According to r2SCAN+rVV10, the etch step (*O)2Si(CH3)2 + HCl(g) → (*O)2SiCl(CH3) + CH4(g) (HCl replacing CH3) on a-SiO2 with 4.1 Si-CH3 groups/nm² (at the Si that starts bonded to O at 1.64, O at 1.65, C at 1.84 and C at 1.85 Å, whose 1.84 Å bond breaks, 1.45 nm² cell) (remark: one patch of a glass that a learned potential made; one site of one small amorphous model) has a Si-Cl distance at the transition state (a bond that the reaction forms) of 2.65 Å, a C-H distance at the transition state (a bond that the reaction forms) of 1.17 Å, a chlorine–hydrogen separation in the transition state for the bond that breaks of 1.97 Å and a silicon–carbon separation in the transition state for the bond that breaks of 2.20 Å.
At the PW6B95-D3(BJ)//ωB97X-D3(BJ) level, the gas-phase reaction Al(CH3CH(CH3)O)(CH3)2 + Si(NH2)4 → Al(CH3)2(NH2) + Si(NH2)3(OCH(CH3)2) (second reactant: a molecular model of an amino group; surface modeled: silicon nitride) (remark: not checked against measurements) shows a ΔH_TS (298 K, singlet, step 2 of 2, vs. separated reactants) of -78.4 kJ mol⁻¹.
According to rev-vdW-DF2, pyrrole adsorbed on bare β-Mo2N(001) (coverage 0.69 per nm², intact) (remark: the surface is metastable, as it has a lower form) has a shortest bond from adsorbate C to surface Mo of 2.25 Å.
According to HISS, O vacancy with 2 added H atoms near the amorphous Al2O3/amorphous InGaZnO4 interface (1.4 Å into the amorphous Al2O3 from interface 2) (remark: one site in one model; one charge is only metastable; the same calculation in HSE06 missed its lab check) has a (+2/0) charge transition level above the a-InGaZnO4 VBM of 4.53 eV.
At the r2SCAN+rVV10 level, a Zr atom (bonded to 4 N, and to Al of the surface) of intact adsorbed Zr(NMe2)4 on clean RuAl(110) (coverage 1.00 per nm²) shows a shortest Zr–N bond length of 2.08 Å, a largest bond length d(Zr–N) of 2.19 Å, a bond length between adsorbate Zr and surface Al of 3.12 Å and a vertical offset Δz from the highest non-H atom of the pre-adsorption surface of 2.8 Å.
According to PBEsol ΔSCF on r2SCAN+rVV10 geometries, a Si atom (bonded to N and 3 C) of intact adsorbed SiMe3(NMe2) on clean Ge(100)-p(2×2) with buckled dimers (coverage 0.78 per nm²) (remark: its lab check passed, but had no case like this) has a Si 2p3/2 binding energy (referenced to the vacuum level of the adsorbate-free surface, calibrated to one measured line) of 106.21 eV.
At the r2SCAN+rVV10 level, MoCl5 adsorbed on a full inhibitor layer of acetylacetone (enol) (bound by Hacac + OH* → C5H7O2* + H2O; 3.6 per nm²), less one molecule per cell, on amorphous Al2O3 with 7.2 OH/nm² (1.11 nm² cell) (remark: a better pose may have been missed; one patch of a glass that a learned potential made; the adsorbed precursor has a lower state, perhaps behind a barrier; the slab has a lower form) shows a closest Cl···H contact, Cl of the molecule to H of an inhibitor of 2.77 Å, a height of the precursor Mo atom above the topmost heavy atom of the undisturbed layer of 0.2 Å and a net Bader charge of the adsorbed molecule of -0.25 e.
At the LDA on r2SCAN+rVV10 geometries level, a slab model of the tetragonal HfO2 (110) surface (P42/nmc, free-standing, 6 cation layers) (indexed on a 3.6 × 3.6 × 5.2 Å cell, with 2 HF taken up on each face per 26 Å² cell) (remark: not checked against measurements; it may have no barrier to the lower form; the bare film was held to its symmetry; only metastable) shows a [E(slab + n HF) − E(bare slab) − n E(HF)]/n of -2.853 eV.